Computed values

| crystal | system | theory | remark | result |
|---|---|---|---|---|
| amorphous In-Zn-O with In:Zn = 1:3 | O atom (bonded to 1 In and 3 Zn; 3.48 Å from the defect) at an O vacancy with one H 3.0 Å away (charge -1; as H on metal; the missing O was bonded to 1 In and 3 Zn; the metals nearest to the vacant site are Zn at 1.4 Å, Zn at 1.5 Å, In at 2.1 Å, Zn at 2.5 Å and Zn at 3.2 Å) | DFT (r2SCAN) | such values missed their lab check; a learned potential made the glass; it may ionize in a larger cell; metals trap two of the electrons, and in HSE06 such forms are almost never as stable as charge +1 | ¹⁷O C_Q -2.42 MHz; η (EFG) 0.86 |
| amorphous Ga-Zn-O with Ga:Zn = 1:2 | O atom (bonded to 1 Ga and 2 Zn; to 2 Ga and 2 Zn without the defect; 1.92 Å from the defect) at an O vacancy (charge +2; the missing O was bonded to 1 Ga and 3 Zn; nearest metals Zn at 2.3 Å, Zn at 2.4 Å, Zn at 2.7 Å, Ga at 3.0 Å and Ga at 3.5 Å) | LAK on r²SCAN geometries | such values missed their lab check; a learned potential made the glass | ¹⁷O C_Q 4.54 MHz |
| amorphous Ga-Zn-O with Ga:Zn = 5:1 | O atom (bonded to 2 Ga and 2 Zn at 1.84 to 2.22 Å), quenched sample no. 3, free of defects | LAK on r²SCAN geometries | such values missed their lab check; a learned potential made the glass; the sign means little, as η is near 1 | ¹⁷O C_Q 3.49 MHz |
| amorphous Ga-Zn-O with Ga:Zn = 2:1 | O atom (bonded to 3 Ga; 2.44 Å from the defect) at an O vacancy (charge 0; the missing O was bonded to 2 Ga and 1 Zn; nearest metals Ga at 1.4 Å, Zn at 1.7 Å, Ga at 1.8 Å, Zn at 3.3 Å and Ga at 3.5 Å) | DFT (r2SCAN) | such values missed their lab check; a learned potential made the glass | ¹⁷O C_Q -5.37 MHz; η (EFG) 0.89 |
| amorphous indium gallium zinc oxide with an atomic ratio of In:Ga:Zn = 2:3:1 | O atom (bonded to 1 In and 2 Ga at 1.86 to 2.08 Å), quenched sample no. 3, free of defects | LAK on r²SCAN geometries | such values missed their lab check; a learned potential made the glass | ¹⁷O C_Q 3.96 MHz |
| amorphous In-Ga-O with In:Ga = 1:2 | O atom (bonded to 3 Ga; 3.51 Å from the defect) at interstitial H (charge -1; as a hydroxyl; nearest metals Ga at 2.4 Å, In at 2.6 Å, Ga at 2.7 Å, Ga at 2.8 Å and Ga at 3.1 Å) | LAK on r²SCAN geometries | such values missed their lab check; a learned potential made the glass; metals trap two of the electrons, and in HSE06 such forms are almost never as stable as charge +1; includes a lasting rearrangement of the glass | ¹⁷O C_Q 5.36 MHz |
| amorphous indium gallium zinc oxide with an atomic ratio of In:Ga:Zn = 3:2:1 | O atom (bonded to 3 In and 1 Ga; 3.78 Å from the defect) at interstitial H (charge -1; as a hydroxyl; nearest metals Ga at 2.4 Å, Ga at 2.5 Å, Zn at 2.5 Å, In at 2.7 Å and In at 2.7 Å) | DFT (r2SCAN) | such values missed their lab check; a learned potential made the glass; it may ionize in a larger cell; metals trap two of the electrons, and in HSE06 such forms are almost never as stable as charge +1; the sign means little, as η is near 1 | ¹⁷O C_Q 1.46 MHz; η (EFG) 0.94 |
| amorphous In-Zn oxide (In:Zn = 1:2) | O atom (bonded to 1 In and 3 Zn at 1.90 to 2.32 Å), defect-free, quenched sample 7 | LAK on r²SCAN geometries | such values missed their lab check; a learned potential made the glass | ¹⁷O C_Q 3.01 MHz |
| amorphous In-Zn-O with In:Zn = 2:1 | O atom (bonded to 3 In; 1.93 Å from the defect) at interstitial H (charge -1; as a hydroxyl; nearest metals Zn at 2.4 Å, Zn at 2.5 Å, In at 2.7 Å, In at 2.8 Å and In at 3.0 Å) | LAK on r²SCAN geometries | such values missed their lab check; a learned potential made the glass; metals trap two of the electrons, and in HSE06 such forms are almost never as stable as charge +1; includes a lasting rearrangement of the glass | ¹⁷O C_Q 3.04 MHz |
| amorphous In-Ga-O with In:Ga = 2:1 | O atom (of a hydroxyl; neighbours In at 2.17 Å (which has 6 O), In at 2.29 Å (5 O), In at 2.38 Å (6 O); H at 0.985 Å; 0.98 Å from the defect) at interstitial H (charge -1; as a hydroxyl; nearest metals In at 2.4 Å, Ga at 2.4 Å, In at 2.6 Å, In at 2.6 Å and In at 3.1 Å) | HSE06 on r²SCAN geometries | such values missed their lab check; a learned potential made the glass; metals trap two of the electrons, and in HSE06 such forms are almost never as stable as charge +1; includes a lasting rearrangement of the glass | ¹⁷O C_Q -4.28 MHz; η (EFG) 0.65 |
| amorphous In-Ga-Zn oxide (In:Ga:Zn = 1:4:1) | O atom (bonded to 2 In and 1 Ga at 1.82 to 2.12 Å), defect-free, quenched sample 8 | LAK on r²SCAN geometries | such values missed their lab check; a learned potential made the glass | ¹⁷O C_Q 4.67 MHz |
| amorphous indium gallium zinc oxide with an atomic ratio of In:Ga:Zn = 2:1:1 | O atom (bonded to 3 In and 1 Ga; 3.11 Å from the defect) at interstitial H (charge +1; as a hydroxyl; nearest metals In at 2.5 Å, In at 2.5 Å, Ga at 2.5 Å, Ga at 2.5 Å and In at 2.9 Å) | DFT (r2SCAN) | such values missed their lab check; a learned potential made the glass | ¹⁷O C_Q -2.61 MHz; η (EFG) 0.43 |